r2SCAN+rVV10 gives MnPt3Se8 (R-3m) a bulk elastic modulus of 40 GPa.
HSE06 gives triclinic C10H15As5Cu2FeI2 (P-1, No. 2) a computed E_gap of 2.56 eV.
r²SCAN gives orthorhombic PdLa2Si3 (Fmmm, No. 69) an electronic DOS at the Fermi energy of 0.63 per eV per atom.
r²SCAN predicts that trigonal AuCu2Y3 (P-3m1, No. 164) has an yttrium 4d density of states at the Fermi energy per eV per yttrium atom of 0.63, a copper 3d density of states at the Fermi energy per eV per copper atom of 0.081 and a gold 5d density of states at the Fermi energy per eV per gold atom of 0.075.
r²SCAN gives Gd2Si2O7 (C2/m) an electric field gradient V_zz at Gd of 19.7 ×10²¹ V/m², a η_Q(Gd) of 0.58, a modulus of the gadolinium nuclear quadrupole coupling e²Qq/h of 605 MHz, a highest nuclear quadrupole resonance frequency of gadolinium of 319 MHz, an electric field gradient V_zz at Si of 2.12 ×10²¹ V/m² and a η_Q(Si) of 0.30.
r2SCAN+rVV10 gives orthorhombic NiPTe (Pbcn, No. 60) an intraband plasma frequency of 1.87 eV, a r.m.s. Fermi speed of 3.10 ×10⁵ m/s, a resistivity–mean free path product (ρλ) of 47.2 ×10⁻¹⁶ Ω m², a minimum unscreened plasma frequency of 1.70 eV, a highest plasma frequency ω_p in any direction of 2.02 eV and a resistivity scaling figure of merit ρλ for the best axis of 41.2 ×10⁻¹⁶ Ω m².
r2SCAN+rVV10 gives triclinic C9H17B10NO (P-1, No. 2) a modulus of the nitrogen nuclear quadrupole coupling e²Qq/h of 3.62 MHz and a highest nuclear quadrupole resonance frequency of nitrogen of 2.87 MHz.
r²SCAN predicts that hexagonal Al3AuPdNiHf3 (P-6, No. 174) has an average QTAIM atomic volume of Hf of 14.3 Å3, an average QTAIM atomic volume of Ni of 25.3 Å3, an average QTAIM atomic volume of Pd of 26.1 Å3, an average QTAIM atomic volume of Au of 29.2 Å3 and an average QTAIM atomic volume of Al of 9.9 Å3.
r²SCAN predicts that monoclinic Ga2Se2S (Cc, No. 9) has a mean net atomic charge of Ga from Bader analysis of 1.16 e, a mean net atomic charge of Se from Bader analysis of -0.71 e and a mean net atomic charge of S from Bader analysis of -0.90 e.
r²SCAN gives cubic Mg23Ce6Si (Fm-3m, No. 225) a Ce magnetic moment of 1.04 Bohr magnetons and a Si magnetic moment of -0.04 Bohr magnetons.
HSE06 gives rhombohedral In2PbBr6 (R3, No. 146) a computed direct band gap of 3.24 eV, a computed E_g (with SOC) of 2.67 eV and a computed minimum direct band gap with spin-orbit coupling of 2.83 eV.
r2SCAN+U+rVV10 predicts that cubic FeLiCs2Br6 (Fm-3m, No. 225) has an electron effective mass of 2.40 m₀.
r²SCAN predicts that FeRu3Si2 (P4/mmm) has a worst-axis resistivity scaling figure of merit ρ_0 × λ of 89.0 ×10⁻¹⁶ Ω m².
r2SCAN+rVV10 shifted to the HSE06 gap gives monoclinic KCsGeTeS2 (C2/m, No. 12) a computed optical absorption onset relative to E_g of 0.39 eV, a direct absorption edge (α = 10 μm⁻¹) of 3.68 eV, a direct contribution to the absorption coefficient at 589 nm of 0.00 per μm and an ideal solar cell efficiency for a 0.5 μm thick absorber with direct absorption only of 6.3 %.
r²SCAN gives tetragonal Zn12Nb (I4/mmm, No. 139) a C11 of 225 GPa, a C12 of 51.8 GPa, a C13 of 75.1 GPa, a C33 of 167 GPa, a C44 of 69.7 GPa and a C66 of 50.2 GPa.
r²SCAN predicts that orthorhombic Ag6Y5Sr (Cmmm, No. 65) has an intraband plasma frequency of 4.24 eV, a r.m.s. Fermi speed of 5.32 ×10⁵ m/s, a resistivity–mean free path product (ρλ) of 15.2 ×10⁻¹⁶ Ω m², a minimum unscreened plasma frequency of 4.08 eV, a highest plasma frequency ω_p in any direction of 4.40 eV and a resistivity scaling figure of merit ρλ for the best axis of 14.2 ×10⁻¹⁶ Ω m².